formula  symmetry  theory  result
Hf3Pd12Au  P4/mmm  r²SCAN  NN Hf–Pd separation 2.73 Å; nearest-neighbour Pd–Pd distance 2.80 Å; NN Pd–Au separation 2.81 Å
Bi3MnO6  Cmc2_1, #36  r2SCAN+U  NN Mn–O separation 1.86 Å; NN Bi–O separation 2.16 Å
Ca2MgCu2  Immm, #71  r²SCAN  nearest-neighbour Cu–Cu distance 2.47 Å; NN Mg–Cu separation 2.78 Å; NN Ca–Cu separation 3.07 Å
NiRuRh2  Pmmm, #47  r²SCAN  nearest-neighbour Rh–Rh distance 2.58 Å; NN Ni–Rh separation 2.62 Å; NN Ni–Ru separation 2.62 Å
Sr2MnS2F2  P-4m2, #115  r²SCAN  NN Mn–S separation 2.44 Å; NN Sr–F separation 2.45 Å
TlH2I4  P1, #1  r2SCAN+rVV10  NN H–I separation 1.63 Å; NN Tl–I separation 2.80 Å
RhGe4  P3121  r²SCAN  NN Rh–Ge separation 2.52 Å; nearest-neighbour Ge–Ge distance 2.57 Å
La6BiSe3S2  C2/m, #12  r2SCAN+rVV10  NN La–S separation 2.94 Å; NN La–Se separation 2.97 Å; NN La–Bi separation 3.15 Å
YScB4  Immm, #71  r²SCAN  nearest-neighbour B–B distance 1.86 Å; NN Sc–B separation 2.62 Å; NN Y–B separation 2.62 Å
FeNi6Ga  P4/mmm  r²SCAN  NN Fe–Ni separation 2.47 Å; nearest-neighbour Ni–Ni distance 2.47 Å; NN Ni–Ga separation 2.50 Å
Rb(O2)F2  P-1, #2  r2SCAN+rVV10  nearest-neighbour O–O distance 1.16 Å; NN O–F separation 2.05 Å; NN Rb–F separation 2.72 Å
LaIn2Sb  P4/mmm, #123  r2SCAN+rVV10  nearest-neighbour In–In distance 3.31 Å; NN La–Sb separation 3.31 Å